Simulation summary

[r2SCAN+rVV10] Ba3SrSb3 (space group P213): DOS(EF) = 1.02 per eV per atom
[r2SCAN] Ni3Zn2In (space group P4/mmm): DOS(EF) = 0.55 per eV per atom
[r2SCAN] Mo9Ni7P6 (space group P-1): DOS(EF) = 0.65 per eV per atom
[r2SCAN] Hf2RuPt (space group Cmcm): DOS(EF) = 0.28 per eV per atom
[r2SCAN+U] K4Ce3VO8 (space group R-3m): DOS(EF) = 0.67 per eV per atom
[r2SCAN] Ba2LaRh9 (space group R-3m): DOS(EF) = 0.92 per eV per atom
[r2SCAN] Ta6NbW2 (space group C2/m): DOS(EF) = 0.97 per eV per atom
[r2SCAN] CuAgAl2 (space group P4/mmm): DOS(EF) = 0.33 per eV per atom
[r2SCAN] YFe4Al8 (space group I4/mmm): DOS(EF) = 0.48 per eV per atom
[r2SCAN] Sc8Ge3Te4S (space group R-3m): DOS(EF) = 0.33 per eV per atom
[r2SCAN+rVV10] YIn2GeTe4 (space group P2/m): DOS(EF) = 0.37 per eV per atom
[r2SCAN] Ni3AlB (space group P63/mmc): DOS(EF) = 0.53 per eV per atom